Calculated properties

- YCo5 (space group Cmmm): DFT (r2SCAN) magnetic-moment-induced volume change ΔV/V 8.22 %, magnetic deformation proxy 1.90 %
- Li3Co3Te2O12 (space group P-1): r2SCAN+rVV10 magnetic-moment-induced volume change ΔV/V 2.76 %, magnetic deformation proxy 0.67 %
- LiScCl3 (space group Fddd): DFT (r2SCAN) magnetic-moment-induced volume change ΔV/V 1.39 %, magnetic deformation proxy 0.42 %
- CsCl-type iron rhodium: DFT (r2SCAN) magnetic-moment-induced volume change ΔV/V 10.00 %, magnetic deformation proxy 1.89 %
- tricobalt phosphide (space group I-4): DFT (r2SCAN) magnetic-moment-induced volume change ΔV/V 3.83 %, magnetic deformation proxy 0.97 %
- NiHf2S4 (space group C2/m): DFT (r2SCAN) magnetic-moment-induced volume change ΔV/V 0.35 %, magnetic deformation proxy 0.28 %
- Sc3TiFe2Si4 (space group Cm): DFT (r2SCAN) magnetic-moment-induced volume change ΔV/V 1.95 %, magnetic deformation proxy 0.41 %
- Co3Ni3Pt2 (space group R-3m): DFT (r2SCAN) magnetic-moment-induced volume change ΔV/V 3.75 %, magnetic deformation proxy 0.74 %
- U2PN2 (space group P-3m1): DFT (r2SCAN) magnetic-moment-induced volume change ΔV/V 3.34 %, magnetic deformation proxy 0.66 %